compound, symmetry, case, method, result
Sr2TaN3, C2/c, "(001) surface, 6.2 Å film", hybrid DFT (HSE06), IP 4.32 eV
RuCu3Al8, Pm-3m, "Li substituting for Cu, 1 in 6", hybrid DFT (HSE06), substitution energy E_sub 1.16 eV